1. zincblende SiGe, Zn interstitial (Zn_i), an ordered alloy, net spin 0 μB at charge +2 and 1 μB at charge +1: DFT-HSE06 mass-weighted displacement ΔQ between the charge states (+2/+1) 0.42 amu^½ Å, largest displacement of an atom between the charge states (+2/+1) 0.01 Å
2. amorphous SiO2 with 4.1×10¹⁴ OH/cm², tricarbonyl(trimethylenemethane)ruthenium adsorbed on a full inhibitor layer of methanesulfonic acid (bound by MeSO3H + OH* → CH3SO3* + H2O; 3.4 per nm²), less one molecule per cell,, 1.45 nm² cell: transition-state theory on optB88-vdW//r2SCAN+rVV10 (remark: not checked against measurements; one patch of a glass that a learned potential made; the slab has a lower form; with estimated vibrations) Arrhenius activation energy of molecular desorption (250 °C) 0.94 eV, log10 of the rate constant of molecular desorption in s⁻¹ (150 °C) 6.3, log10 of the rate constant of molecular desorption in s⁻¹ (250 °C) 8.5, log10 of the rate constant of molecular desorption in s⁻¹ (350 °C) 9.9
3. monoclinic (P21/c) HfO2 with Ti on 6.25% of the cation sites, clamped to the polar phase's (001) plane at -1% biaxial strain, in its own lowest orientation, one quasi-random Hf30Ti2O64 cell: r2SCAN+rVV10 density 10.075 g/cm³, effective polar phonon frequency 350 cm-1
4. non-crystalline In–Ga–Zn oxide with [In]:[Ga]:[Zn] = 3:1:2, O atom (bonded to 2 In and 1 Zn; to 2 In and 2 Zn without the defect; 3.29 Å from the defect) at an O vacancy (charge +2; the missing O was bonded to 2 In and 1 Ga; nearest metals Ga at 2.4 Å, In at 2.6 Å, Ga at 3.2 Å, In at 3.3 Å and Zn at 3.4 Å): LAK on r2SCAN geometries (remark: such values missed their lab check; a learned potential made the glass) quadrupole coupling C_Q of ¹⁷O 3.54 MHz
5. dissociation of adsorbed SiF4 into adsorbed SiF3 and F on Ir(211): rev-vdW-DF2 Si-F distance in the transition state (breaking bond) 1.73 Å, magnitude of the transition state's imaginary frequency (rigid slab) 95 cm-1, net Bader charge on the adsorbate in the transition state -0.25 e, zero-point correction to the forward barrier -0.04 eV
6. the aqueous equilibrium [Cr(NH3)4(H2O)2]³⁺ ⇌ [Cr(NH3)4(OH)(H2O)]²⁺ + H⁺: r2SCAN-D4/SMD//B3LYP-D4 with no outer waters and a literature proton hydration energy (remark: the same calculation in ωB97M-V/SMD missed its lab check; the method's mean absolute error on like measurements is 4.0 log units) pKa at 25 °C 0.0
7. bare TiSi2 (001) substrate (C54 phase), surface Si atom (bonded to 2 Si and 4 Ti, and to B of the adsorbate; 0.1 Å above the adsorbate-free surface's top heavy atom) beside reacted B2H6 (rearranged), coverage 0.64 per nm²: RPBE ΔSCF on r2SCAN+rVV10 geometries (remark: its lab check passed, but had no case like this; the thin slab distorts; the surface is metastable, as it has a lower form; other products may be lower) core-level Si 2p3/2 binding energy (from the Fermi level, calibrated to one measured line) 99.09 eV, core-level Si 2p3/2 binding-energy shift (relative to the substrate's own line) 0.02 eV
8. isolated system of one neutral bromine atom and one neutral lead atom, lowest electronic state found, relative to the separate atoms: scalar-relativistic r2SCAN (remark: not checked against measurements; lacks spin-orbit coupling, which matters here) interaction energy (1.8 Å apart) 6.712 eV, interaction energy (2 Å apart) 0.606 eV, interaction energy (2.2 Å apart) -2.158 eV, interaction energy (2.4 Å apart) -3.253 eV
9. 4-formula-unit SrTiO3 perovskite supercell with 3 Ba substituted for Sr, lowest arrangement found, (001) film clamped to the lattice of SrRuO3, space group P4mm, pseudocubic axes a ≤ b, single domain at 0 K and fixed strain: DFT (LDA) (remark: the same calculation in r2SCAN+rVV10 missed its lab check; for one orientation of the dopants; the cell is polar, so this may be a frozen ferroelectric's response; omits the quantum motion that keeps real SrTiO3 non-polar) mean static permittivity 109, static permittivity normal to the film 37.1, static permittivity along a 145, static permittivity along b 145, static permittivity along c 37.1
10. Ru–ring bond cleavage in adsorbed Ru(cyclo[C(CHCH3)CHCHCHCH]) on Ru(0001), giving Ru* and cyclo[C(CHCH3)CHCHCHCH]*: rev-vdW-DF2 (remark: this method missed its lab check; the barrier may be too low, as DFT didn't follow the whole path) activation barrier from the adsorbed reactant 0.45 eV
11. the gas-phase dissociative ionization e⁻ + Si(NMe2)3(OMe) → Si(NMe2)3⁺ + OCH3 + 2 e⁻: PBE0-D3(BJ)//ωB97X-D3(BJ) (remark: not checked against measurements) thermochemical threshold energy at 0 K 9.85 eV
12. non-crystalline In–Ga–Zn oxide with [In]:[Ga]:[Zn] = 1:1:4, In atom (neighbours O at 2.08, 2.14, 2.14, 2.15 and 2.21 Å; nearest metal Zn at 3.12 Å; 4.02 Å from the defect) at an O vacancy (charge +1; the missing O was bonded to 1 Ga and 3 Zn; nearest metals Ga at 1.7 Å, Zn at 1.7 Å, Zn at 2.2 Å, Zn at 2.6 Å and Zn at 2.9 Å): DFT-r2SCAN (remark: a learned potential made the glass; this form is never the stable one in HSE06) net s spin on the atom (in its PAW sphere) -0.001 electrons, net p spin on the atom (in its PAW sphere) -0.001 electrons, net d spin on the atom (in its PAW sphere) 0.001 electrons
13. Al(C2H5)Cl2* → AlCl2* + C2H5* on Al-terminated θ-CuAl2(001): harmonic transition-state theory on rev-vdW-DF2 (remark: this method missed its lab check on barriers) log10 of the forward rate constant in s⁻¹ (200 °C) 5.3, log10 of the forward rate constant in s⁻¹ (300 °C) 6.5, log10 of the forward rate constant in s⁻¹ (400 °C) 7.3, log10 of the backward rate constant in s⁻¹ (300 °C, per site at unit coverages) 7.7, log10 of the reaction probability per collision from the gas (300 °C) 0.0
14. Al0.67Sc0.33N (wurtzite), In content 12.5% of cation sites, stress-free, one quasi-random Al26Sc16In6N48 cell, lowest unconstrained path found for polarization reversal in 48 formula units: r2SCAN+rVV10 volume per cation site (at the transition state) 24.30 Å³, c/a ratio (at the transition state) 1.490, calculated band gap (at the transition state) 2.9 eV
15. a free-standing (-111) film of 6 cation layers cut from monoclinic (P21/c) HfO2, bare, doped with 2 Lu for Hf and 1 O vacancy per 44 Å² cell, dopants in the middle layers: one-shot HSE06 on r2SCAN+rVV10 orbitals and geometries (remark: not checked against measurements) solution energy (taking up bixbyite Lu2O3 and giving off monoclinic HfO2) 0.689 eV per Lu
16. Σ = 3 asymmetrical [1-10] tilt boundary (110)/(114) in b.c.c. niobium: RPBE (remark: the same calculation in r2SCAN missed its lab check) grain boundary energy 1.023 J/m²
17. amorphous indium zinc oxide with an atomic In:Zn ratio of 2:1, O atom (bonded to 3 In and 1 Zn; 3.36 Å from the defect) at an O vacancy (charge +2; the missing O was bonded to 3 In and 1 Zn; nearest metals Zn at 1.9 Å, In at 2.1 Å, In at 2.4 Å, In at 2.9 Å and In at 3.3 Å): DFT-r2SCAN (remark: such values missed their lab check; a learned potential made the glass; includes a lasting rearrangement of the glass) quadrupole coupling C_Q of ¹⁷O 2.41 MHz, field-gradient asymmetry η 0.59
18. polar orthorhombic (Pca21) Hf0.5Zr0.5O2 with La on 6.25% of the cation sites and compensating vacancies on 1.56% of the O sites, (001) film at -2% biaxial strain, one quasi-random Hf15Zr15La2O63 cell, uniform polarization reversal with oxygen crossing the cation planes, through Pbcm: DFT-r2SCAN (remark: the same calculation in r2SCAN+rVV10 missed its lab check; real films switch at far lower fields) intrinsic coercive field from the path's steepest slope (forward) 17.6 MV/cm, intrinsic coercive field from the path's steepest slope (backward) 16.3 MV/cm
19. amorphous indium zinc oxide with an atomic In:Zn ratio of 1:2, Zn atom (neighbours O at 1.96, 2.04, 2.08 and 2.09 Å; H at 1.73 Å; nearest metal Zn at 2.60 Å; 1.73 Å from the defect) at interstitial H (charge -1; as H on metal; nearest metals Zn at 1.7 Å, Zn at 1.7 Å, Zn at 1.8 Å, Zn at 2.8 Å and In at 3.2 Å): LAK on r2SCAN geometries (remark: such values missed their lab check; a learned potential made the glass; it may ionize in a larger cell; usually not the lowest form at this charge) quadrupole coupling C_Q of ⁶⁷Zn 19.1 MHz, field-gradient asymmetry η 0.84
20. hydroxylated monoclinic ZrO2(-111), with 4.5 bridging OH per nm², reaction Zr(NMe2)4 → Zr(NMe2)3* + NMe2* (Zr(NMe2)4 = tetrakis(dimethylamido)zirconium) at a full inhibitor layer of (dimethylamino)trimethylsilane (bound by SiMe3(NMe2) + H* → SiC3H9* + C2H7N; 3.0 per nm²), 1.33 nm² cell, gas at 10 Pa: transition-state theory on rev-vdW-DF2//r2SCAN+rVV10 (remark: not checked against measurements; a higher saddle may lie on the way; from a constrained structure, not a true saddle; other bonds change too; with estimated vibrations) log10 of the net rate per site in s⁻¹, ignoring competing reactions (150 °C) -46.7, log10 of the net rate per site in s⁻¹, ignoring competing reactions (250 °C) -39.4, log10 of the net rate per site in s⁻¹, ignoring competing reactions (350 °C) -34.4
21. NiAl (nickel monoaluminide) (Pm-3m), free-standing 0.41 nm thick (111) film, 5 atomic layers, both faces Al-terminated, 300 K, current along [10-1]: RPBE on rescaled r2SCAN geometries (remark: not checked against measurements) ballistic conductance per width (Fermi level shifted by -0.2 eV) 6.02 G₀/nm, ballistic conductance per width (Fermi level shifted by -0.1 eV) 5.57 G₀/nm, ballistic conductance per width (Fermi level shifted by +0.1 eV) 4.02 G₀/nm, ballistic conductance per width (Fermi level shifted by +0.2 eV) 3.39 G₀/nm
22. gas-phase ion-pair formation e⁻ + ZrF2(NMe2)2 → ZrF(NMe2)2⁺ + F⁻ + e⁻: PBE0-D3(BJ)//ωB97X-D3(BJ) (remark: not checked against measurements) thermochemical threshold energy at 0 K 9.15 eV
23. breaking of the Si–O bond in the SiO2 model compound SiF3-OSi(OH)3 by the HO2⁻ ion (its O–O bond remaining unbroken) under aqueous conditions, 3 further explicit waters, etchant at 1 mol/L, associative path: r2SCAN-D4/SMD//B3LYP-D4 (remark: this method missed its lab check; the change with temperature is unreliable) log10 of the Eyring rate per bond in s⁻¹ (80 °C, 1 mol/L of etchant) 5.3
24. LuZnSn2 (P4/nmm), r2SCAN structure: LAK + Boltzmann transport with a constant mean free path (remark: the same calculation in r2SCAN missed its lab check) apparent carrier density from the size of the mean Hall coefficient at 295 K 2.23 ×10²² cm⁻³, Hall mobility at 295 K per nm of mean free path 1.94 cm²/(V s)